Calculated properties

At the LDA level, monoclinic palladium diphosphide in C2/c, no. 15 shows an average distance from P to its 4 nearest neighbors of 2.260 Å. According to PBE, monoclinic Mo4Nb3 in C2/m, no. 12 has a volume per atom of 16.7 Å³ per atom. According to PBEsol, the (010) surface plane of orthorhombic titanium monosilicide in Cmmm, no. 65 (slab thickness = 6.2 Å) has a surface energy per unit area of 1.34 J/m^2. At the LDA level, rhombohedral In2Sc2YN5 in R3m, no. 160 shows a calculated largest energy gap near the Fermi level of 1.092 eV and a calculated energy gap between occupied and unoccupied states of 1.092 eV. At the PBEsol level, the (100) surface plane of tetragonal erbium tantalate in I-4m2, no. 119 (slab thickness = 8.0 Å) shows an average nearest-neighbour interatomic distance of 1.965 Å, a z_max − z_min of the slab's atomic positions of 6.895 Å and a shortest interatomic distance of 1.814 Å. At the PBEsol level, a Si atom occupying an In lattice site in trigonal ordered In0.5Al0.5N in P3m1, no. 156 (1/9 substitution) (remark: doubtful: it includes the strain energy of another functional's geometry) shows a substitutional energy of -2.43 eV. At the LDA level, VSe2 in P-3m1 shows a mean density of states in a window of roughly ±0.2 eV centred on EF of 0.798 states/eV per atom, a ⟨vF⟩ of 3.066 10⁵ m/s and a max. atomic spin moment ms of 0.000 μ_B. According to HSE06@PBE, the (11-20) surface of MgHgS2 in R3m (6.2 Å film) has a calculated smallest valence-to-conduction band gap at the same k-point of 2.717 eV.